At the GGA-PBEsol level, Al4FeGa2La (P4/mmm) shows a largest atom-resolved magnetic moment of 0.84 μ_B, a saturation magnetic polarisation J_s of 0.00 T, an absolute DOS spin polarization at E_F of 0.00 % and a min(E_non-FM) − E_FM of -17 meV per magnetic atom.
According to r2SCAN+U, AgCrVO4 (Pmma) (remark: the magnetic order is undecided) has a largest atom-resolved magnetic moment of 2.38 μ_B, a saturation magnetic polarisation J_s of 0.00 T and a min(E_non-FM) − E_FM of -1 meV per magnetic atom.
At the r²SCAN level, C2FeSc (P63/mmc) shows a largest atom-resolved magnetic moment of 2.33 μ_B, a saturation magnetic polarisation J_s of 0.68 T, an absolute DOS spin polarization at E_F of 34 % and a min(E_non-FM) − E_FM of 23 meV per magnetic atom.
Experiment gives Co2FeGa (Fm-3m) a saturation moment per atom of 1.29 μB (at 4.2 or 5 K). At the r²SCAN level, full-Heusler Co2FeGa shows a largest atom-resolved magnetic moment of 2.95 μ_B, a saturation magnetic polarisation J_s of 1.32 T and an absolute DOS spin polarization at E_F of 6 %.
At the r²SCAN level, Ca7LaLi4N8Ni4 (P-4) shows a largest atom-resolved magnetic moment of 0.59 μ_B, a saturation magnetic polarisation J_s of 0.10 T, an absolute DOS spin polarization at E_F of 100 % and a min(E_non-FM) − E_FM of 5 meV per magnetic atom.
According to r2SCAN+U, Fe3MoO6 (R3) has a largest atom-resolved magnetic moment of 3.91 μ_B, a saturation magnetic polarisation J_s of 0.22 T and a min(E_non-FM) − E_FM of -258 meV per magnetic atom.
According to r2SCAN+rVV10, CoInIrS4 (C2/m) has a largest atom-resolved magnetic moment of 2.31 μ_B, a saturation magnetic polarisation J_s of 0.00 T and a min(E_non-FM) − E_FM of -27 meV per magnetic atom.
According to r2SCAN+rVV10, GaPtTaTe5 (P-3m1) (remark: the magnetic order is undecided) has a largest atom-resolved magnetic moment of 0.37 μ_B, a saturation magnetic polarisation J_s of 0.00 T, an absolute DOS spin polarization at E_F of 0.00 % and a min(E_non-FM) − E_FM of 0.0 meV per magnetic atom.
At the r²SCAN level, DyHfYb (Pmmn) (remark: 4f moments left out; the magnetic order is undecided) shows a largest atom-resolved magnetic moment of 0.14 μ_B, a saturation magnetic polarisation J_s of 0.01 T and an absolute DOS spin polarization at E_F of 10 %.
At the r2SCAN+U level, InLa2NiO6 (P21/m) shows a largest atom-resolved magnetic moment of 0.98 μ_B, a saturation magnetic polarisation J_s of 0.00 T and a min(E_non-FM) − E_FM of -11 meV per magnetic atom.
According to r2SCAN+U+rVV10, CoCrF7 (I4/m) has a largest atom-resolved magnetic moment of 3.10 μ_B, a saturation magnetic polarisation J_s of 0.00 T and a min(E_non-FM) − E_FM of -81 meV per magnetic atom.
According to r²SCAN, Hg5NiPd6 (P4/mmm) has a largest atom-resolved magnetic moment of 1.11 μ_B, a saturation magnetic polarisation J_s of 0.00 T, an absolute DOS spin polarization at E_F of 0.00 % and a min(E_non-FM) − E_FM of -11 meV per magnetic atom.
At the r2SCAN+U level, Cu3F11Rb2Sb (Cm) shows a largest atom-resolved magnetic moment of 0.80 μ_B, a saturation magnetic polarisation J_s of 0.00 T and a min(E_non-FM) − E_FM of -18.9 meV per magnetic atom.
At the r²SCAN level, Au4Cu2O3 (Pm) (remark: the magnetic order is undecided) shows a largest atom-resolved magnetic moment of 0.96 μ_B, a saturation magnetic polarisation J_s of 0.19 T and an absolute DOS spin polarization at E_F of 5 %.
According to r²SCAN, GeRuO3 (Pmn21) has a largest atom-resolved magnetic moment of 0.90 μ_B, a saturation magnetic polarisation J_s of 0.01 T, an absolute DOS spin polarization at E_F of 1 % and a min(E_non-FM) − E_FM of -29 meV per magnetic atom.
At the r²SCAN level, Hf2NNi5 (Pmmm) (remark: the magnetic order is undecided) shows a largest atom-resolved magnetic moment of 0.05 μ_B, a saturation magnetic polarisation J_s of 0.01 T, an absolute DOS spin polarization at E_F of 4 % and a min(E_non-FM) − E_FM of 0.0 meV per magnetic atom.
According to r²SCAN, Ba3O5Ru (P21/m) (remark: the magnetic order is undecided) has a largest atom-resolved magnetic moment of 1.19 μ_B, a saturation magnetic polarisation J_s of 0.16 T, an absolute DOS spin polarization at E_F of 100 % and a min(E_non-FM) − E_FM of 0.0 meV per magnetic atom.
According to r²SCAN, K3Tc2O4F3 (I4/mmm) has a largest atom-resolved magnetic moment of 1.35 μ_B, a saturation magnetic polarisation J_s of 0.00 T and a min(E_non-FM) − E_FM of -244 meV per magnetic atom.
According to r2SCAN+rVV10, Fe2AlSb (P-3m1) (remark: the magnetic order is undecided) has a largest atom-resolved magnetic moment of 2.74 μ_B, a saturation magnetic polarisation J_s of 0.83 T, an absolute DOS spin polarization at E_F of 44 % and a min(E_non-FM) − E_FM of 0.0 meV per magnetic atom.
According to r²SCAN, GaLaMo (P4/nmm) has a largest atom-resolved magnetic moment of 0.19 μ_B, a saturation magnetic polarisation J_s of 0.00 T, an absolute DOS spin polarization at E_F of 0.00 % and a min(E_non-FM) − E_FM of -5 meV per magnetic atom.
According to r2SCAN+rVV10, MnSe3Zr (Pnma) has a largest atom-resolved magnetic moment of 4.27 μ_B, a saturation magnetic polarisation J_s of 0.00 T and a min(E_non-FM) − E_FM of -127 meV per magnetic atom.
According to r²SCAN, Mn6O12W (R-3) has a largest atom-resolved magnetic moment of 3.28 μ_B, a saturation magnetic polarisation J_s of 0.00 T and a min(E_non-FM) − E_FM of -4 meV per magnetic atom.
According to r²SCAN, MnAl3N4 (Cm) (remark: the magnetic order is undecided) has a largest atom-resolved magnetic moment of 3.06 μ_B and a saturation magnetic polarisation J_s of 0.00 T.
According to r2SCAN+rVV10, CuMo2PtS6 (C2/m) (remark: the magnetic order is undecided) has a largest atom-resolved magnetic moment of 0.34 μ_B, a saturation magnetic polarisation J_s of 0.00 T, an absolute DOS spin polarization at E_F of 0.00 % and a min(E_non-FM) − E_FM of -3 meV per magnetic atom.
According to r2SCAN+rVV10, Ag2Cu2O5Se (P-1) has a largest atom-resolved magnetic moment of 0.58 μ_B, a saturation magnetic polarisation J_s of 0.00 T and a min(E_non-FM) − E_FM of -47 meV per magnetic atom.
At the r2SCAN+U level, Ni3O5Si (R-3) shows a largest atom-resolved magnetic moment of 1.67 μ_B, a saturation magnetic polarisation J_s of 0.00 T and a min(E_non-FM) − E_FM of -54 meV per magnetic atom.
According to r²SCAN, WNF (Pnma) (remark: the magnetic order is undecided) has a largest atom-resolved magnetic moment of 0.18 μ_B, a saturation magnetic polarisation J_s of 0.15 T, an absolute DOS spin polarization at E_F of 29 % and a min(E_non-FM) − E_FM of 1 meV per magnetic atom.
At the r2SCAN+U level, MnTiGeO6 (Pmn21) shows a largest atom-resolved magnetic moment of 2.57 μ_B, a saturation magnetic polarisation J_s of 0.00 T and a min(E_non-FM) − E_FM of -13 meV per magnetic atom.
At the r2SCAN+rVV10 level, CuF8Ta (P21) shows a largest atom-resolved magnetic moment of 1.17 μ_B, a saturation magnetic polarisation J_s of 0.00 T and a min(E_non-FM) − E_FM of -106.9 meV per magnetic atom.
According to r2SCAN+rVV10, CrGaMoTe4 (P-1) (remark: the magnetic order is undecided) has a largest atom-resolved magnetic moment of 3.26 μ_B, a saturation magnetic polarisation J_s of 0.20 T, an absolute DOS spin polarization at E_F of 48 % and a min(E_non-FM) − E_FM of 0.0 meV per magnetic atom.
According to r2SCAN+U+rVV10, TiSO4 (Fmm2) (remark: the magnetic order is undecided) has a largest atom-resolved magnetic moment of 0.24 μ_B, a saturation magnetic polarisation J_s of 0.00 T, an absolute DOS spin polarization at E_F of 100 % and a min(E_non-FM) − E_FM of 0.0 meV per magnetic atom.
According to r²SCAN, Mg3MnNi4 (Im-3m) has a largest atom-resolved magnetic moment of 3.77 μ_B, a saturation magnetic polarisation J_s of 0.60 T, an absolute DOS spin polarization at E_F of 4 % and a min(E_non-FM) − E_FM of 49.7 meV per magnetic atom.